DFT results

crystal & symmetry & functional & average volume per atom [A^3/atom] \\
\hline
YMo2F11 & Ibam & r²SCAN+U & 13.8 \\